Computed values

Formula	System	Functional	Remark	Average hop length on the easiest percolating route [Å]
added carbon atom in amorphous Mo2C	averaged over the simulated samples	r2SCAN on a learned potential's geometries	exchange with the host's own atoms wasn't searched, and may be easier; a learned potential made the glass	1.4
added nitrogen atom in amorphous W2C	averaged over the simulated samples	r2SCAN on a learned potential's geometries	the chain of hops may not join up in DFT; a learned potential made the glass	1.5